With r2SCAN, we obtain for Ti6AuSb2 in P-62m a wavelength (dip in reflectance) of 550 nm and a reflectance (dip in reflectance) of 49 %.

With r2SCAN+rVV10, we obtain for FrAuS2 in Cmcm a mean electron effective mass of 0.76 electron masses.

Calculations on Cs2KTlBr6 in Fm-3m with r2SCAN+rVV10 yield a mean electron effective mass of 0.46 electron masses.

With r2SCAN+U, we obtain for BaYCuCoO5 in P4/nmm a field gradient Vzz (Cu) of -10.1 ×10²¹ V/m², a field gradient's asymmetry (Cu) of 0.00, a quadrupole coupling size (Cu) of 53.6 MHz, a highest NQR line (Cu) of 26.8 MHz, a field gradient Vzz (Co) of 19.6 ×10²¹ V/m² and a field gradient's asymmetry (Co) of 0.00.

With r2SCAN, we obtain for LaY2Au2Zn2Si4 in Immm an electrons per atom (filled shells, Au 5d) of 9.6, a band centre from the Fermi level (filled shells, Au 5d) of -5.68 eV, an electrons per atom (filled shells, Zn 3d) of 9.9, a band centre from the Fermi level (filled shells, Zn 3d) of -7.83 eV, an electrons per atom (filled shells, Si 3p) of 3.3 and a band centre from the Fermi level (filled shells, Si 3p) of -3.36 eV.

Calculations on NiRuIr2 in Pmmm with r2SCAN yield a states at the Fermi level of 0.99 per eV per atom.

Calculations on K3La2AcS6 in C2/m with r2SCAN+rVV10 yield a nearest neighbours (La–S) of 2.92 Å, a nearest neighbours (Ac–S) of 2.98 Å and a nearest neighbours (K–S) of 3.20 Å.

With r2SCAN, we obtain for NbHTe2 in R3m a r2SCAN gap without the coupling of 1.18 eV.

With r2SCAN, we obtain for Sc2HgTl in Fm-3m a permittivity at 633 nm (ε1) of 2.5 and a permittivity at 633 nm (ε2) of 19.

Calculations on NaFe3(SO4)2(OH)6 in C2 with r2SCAN+U yield an electrons per atom (filled shells, O 2p) of 5.0 and a band centre from the valence band top (filled shells, O 2p) of -3.37 eV.

With r2SCAN, we obtain for HfZr2Pd4As4 in Pm a bulk modulus of 134 GPa.

Calculations on Pt2O3F2 in P-1 with r2SCAN yield a calculated band gap with spin-orbit coupling of 0.00 eV.

Calculations on Y6SnSe5 in C2/m with r2SCAN+rVV10 yield a mean Bader basin volume (Y) of 16.3 Å³, a mean Bader basin volume (Sn) of 39.0 Å³ and a mean Bader basin volume (Se) of 32.0 Å³.

Calculations on Ti3C2 in C2/m with r2SCAN yield an elastic constant (C11) of 382 GPa, an elastic constant (C12) of 88.9 GPa, an elastic constant (C13) of 81.9 GPa, an elastic constant (C22) of 393 GPa, an elastic constant (C23) of 82.2 GPa and an elastic constant (C33) of 364 GPa.

Calculations on La3AgZn2 in P4/mmm with r2SCAN yield a log moment slope with log volume of -0.87 and a hydrostatic bulk modulus of 50.6 GPa.

With HSE06, we obtain for SbP3Se9 in Cc a calculated least direct gap of 1.90 eV, a calculated band gap with spin-orbit coupling of 1.75 eV and a calculated least direct gap with spin-orbit coupling of 1.84 eV.

Calculations on Tb3WO6(BO3) in P6_3 with r2SCAN shifted to the HSE06 gap yield a refractive index at long wavelengths of 2.01, an electronic permittivity of 4.05, a refractive index at 589 nm of 2.05, a birefringence at long wavelengths of 0.038, a birefringence at 589 nm of 0.044 and a Abbe number of 37.

With r2SCAN+rVV10, we obtain for Cs3LaSm2Te6 in C2/m a formation energy of -1.7 eV per atom.

Calculations on K2TlSbI6 in R3 with r2SCAN+rVV10 yield a nearest neighbours (Sb–I) of 3.03 Å, a nearest neighbours (Tl–I) of 3.34 Å and a nearest neighbours (K–I) of 3.48 Å.

With r2SCAN, we obtain for CuRuO3F in P-1 a volume of 11 Å³ per atom.

With r2SCAN, we obtain for Rb2Al(IO3)6 in R-3 a states at Fermi level with spin-orbit coupling of 0.30 per eV per atom.

With r2SCAN+U, we obtain for CuCr2(P2O7)2 in P21/c an electrons per atom (filled shells, O 2p) of 5.0 and a band centre from the valence band top (filled shells, O 2p) of -3.75 eV.

With r2SCAN, we obtain for Nb4C2BiS in P-6m2 a resistivity times mean free path along worst axis of 22.1 ×10⁻¹⁶ Ω m².

Calculations on Pb3Se2Br2 in C2/m with r2SCAN+rVV10 shifted to the HSE06 gap yield a refractive index at long wavelengths of 2.91, an electronic permittivity of 8.47, a refractive index at 589 nm of 3.45, a birefringence at long wavelengths of 0.377, a birefringence at 589 nm of 0.774 and an onset of direct absorption at 1 per μm of 1.87 eV.